DFT results

G0W0+BSE gives LaKSe$_2$ (space group P$\bar{3}$m1, trigonal) (remark: doubtful) an electron–hole binding energy of the lowest direct excitonic state of 0.583 eV, an optical gap (lowest bright exciton) of 3.515 eV and an index of refraction at 589 nm (excitons included) of 2.371.
r²SCAN gives K2PbSeSO8 (space group R3m) (remark: doubtful: the cell and its end members may not have kept one structure) an energy relative to the composition-weighted average of K$_2$PbS$_2$O$_8$ and K$_2$PbSe$_2$O$_8$ in their R$\bar{3}$m forms of 3.949 meV atom⁻¹.
PBEsol gives MoCuAl2 (space group P4/mmm) a polycrystalline longitudinal sound velocity of 6.479 km s⁻¹, a transverse sound velocity v$_t$ of the polycrystalline aggregate of 3.542 km s⁻¹ and an elastic Debye temperature θ$_D$ of 490.4 K.
LDA predicts that Li2TeIBr5 (space group Cm) (+2% uniaxial strain along [100]) has a computed electronic band gap of 2.1 eV.
r²SCAN predicts that ordered Mg$_{0.2}$Cd$_{0.8}$Te (space group I$\bar{4}$m2, tetragonal) (under biaxial strain of -3% in the (001) plane, other dimensions fixed) has a frequency of the lowest Γ-point optical mode (negative values denote imaginary frequencies) of 26.66 cm^-1.
r²SCAN+D3(BJ)-ATM gives LuInNb2O8 (space group Cm) an electron effective mass m* of 1.47 m_e.
HSE06 gives ordered Ba$_{0.2}$Ca$_{0.8}$Te (space group C2/m, monoclinic) (-3% biaxial strain parallel to (001)) a computed minimum vertical band gap of 2.636 eV.
PET-MAD-S 1.6+D3(BJ) (machine-learned potential) predicts that Hg$_2$MgCl$_6$ (space group C2/m, monoclinic) has a volume of 25 Å³/atom.